Simulation summary

compound; symmetry; case; method; remark; result
Ga4SbAs3; P-43m, No. 215; -; r²SCAN+rVV10; -; volume 23.9 Å³ per atom
ZnNi4Y(111) surface; F-43m, No. 216; -; RPBE; on the Ni side of (111), nearest to Ni; "barrier to splitting gaseous N2 in RPBE 1.85 eV; barrier to splitting adsorbed N2 in RPBE 2.14 eV; transition-state energy for splitting N2 in RPBE 1.85 eV; energy of N2's fragments side by side in RPBE -0.88 eV"
CsCl-type GaRh; -; -; DFT (r2SCAN); -; "density 10.59 g/cm³; energy above competing phases -59 meV/atom; cohesive energy 4.87 eV/atom; states at Fermi level 0.30 per eV per atom"
Cu4S3(10-11) surface; P63/m, No. 176; -; DFT (r2SCAN); -; surface energy 0.37 J/m²
W18Ta4SbP; P4mm, No. 99; -; DFT (PBEsol); -; "shear modulus 131 GPa; Young's modulus 335 GPa"
ScMg4Rh4Ga; R-3m; -; DFT (r2SCAN); -; volume 15.5 Å³ per atom
Hf5Si3B(21-30) surface; P63/mcm, No. 193; -; DFT (r2SCAN); -; work function 4.41 eV
BaSi5PN9; Cm, No. 8; -; DFT (r2SCAN); -; volume 11.8 Å³ per atom
Cu2CaSe2(0001) surface; P-3m1, No. 164; -; DFT (r2SCAN); -; surface energy 0.33 J/m²
In2Zn5Cu4Ca(102) surface; P4/mbm, No. 127; -; DFT (r2SCAN); -; surface energy 1.15 J/m²
Ba2TeS(10-14) surface; R-3m, No. 166; -; r²SCAN+rVV10; -; ionization energy 4.25 eV
C12As4N12BrF31; P1; (100) surface; r²SCAN+rVV10; -; surface energy 0.11 J/m²
Ga2Zn21Mg5Se28; Cm, No. 8; -; r²SCANh; -; theoretical band gap 1.10 eV
Ra3As2O8; R-3m, No. 166; -; r²SCAN, of the electrons alone, at long wavelengths; -; "birefringence 0.008; refractive index 1.811"
In3Y2DyO9; P63cm, No. 185; -; hybrid DFT (HSE06); -; "density 6.59 g/cm³; energy above competing phases 1 meV/atom"
TiSn6O8; F-43m; -; DFT (r2SCAN); -; formation energy -1.72 eV per atom
hexagonal GaPtMn(10-12) surface; -; -; DFT (r2SCAN); -; work function 4.53 eV
Ti2FeIn2; I4/mmm; -; DFT (r2SCAN); -; "largest atomic moment 1.94 μB; magnetisation 0.00 T; size of the spin polarisation at Fermi level 0.00 %"
ZrCsTe2(10-11) surface; R-3m, No. 166; -; r²SCAN+rVV10; -; work function 2.36 eV
Sn2Na4Ge3O12; R-3c, No. 167; -; DFT (r2SCAN); -; bulk modulus 110 GPa
AlZr3O; Cmcm, No. 63; -; DFT (r2SCAN); -; "elongation of the equilibrium shape 1.08; flatness of the equilibrium shape 1.08; share of the equilibrium shape on its main form of face 26 %; mean surface energy of the equilibrium shape 1.77 J/m²; formation energy of a 5 nm particle -1.175 eV per atom; sphericity of the equilibrium shape 0.95"
ZnCo4FeSi2; P4/mmm, No. 123; -; DFT (r2SCAN); -; volume 10.8 Å³ per atom
RuCoSr2O6; P4/mbm, No. 127; -; DFT (r2SCAN); -; "density 6.08 g/cm³; energy above competing phases 24 meV/atom; cohesive energy 5.23 eV/atom; states at Fermi level 0.20 per eV per atom"
Co2YB2(105) surface; I4/mmm, No. 139; non-spin-polarized; DFT (r2SCAN); -; surface energy 2.30 J/m²
SnZrNa2S4; P2/c, No. 13; -; DFT (r2SCAN); -; electronic permittivity by r2SCAN 8.05
Ga2Ca3As2Te2; R-3m, No. 166; -; r²SCAN+rVV10; -; magnetic moment 0.00 μB per atom
sillenite Bi12GeO20; -; -; r²SCAN+rVV10; -; magnetic moment 0.00 μB per atom
Sn2NaAs2; R-3m, No. 166; face: (0 0 1); a learned potential, on slabs that it relaxed and DFT didn't; -; "mean surface energy of the equilibrium shape, from slabs that a learned potential relaxed and DFT didn't 0.63 J/m²; share of the equilibrium shape on its main form of face, from slabs that a learned potential relaxed and DFT didn't 30 %; flatness of the equilibrium shape, from slabs that a learned potential relaxed and DFT didn't 1.09; elongation of the equilibrium shape, from slabs that a learned potential relaxed and DFT didn't 1; sphericity of the equilibrium shape, from slabs that a learned potential relaxed and DFT didn't 0.95; share of the equilibrium shape on {001}, from slabs that a learned potential relaxed and DFT didn't 13 %"
RuNaSi; P4/nmm, No. 129; -; DFT (r2SCAN); -; formation energy -0.34 eV per atom
CaGeAs; Cmcm, No. 63; -; r²SCAN+rVV10; -; volume 24.7 Å³ per atom
Lu8Ca3SrO16; Pm, No. 6; -; hybrid DFT (HSE06); -; theoretical least direct gap 5.34 eV
CdBi9Ca4SbO30; P3, No. 143; -; HSEsol; -; formation energy -1.32 eV per atom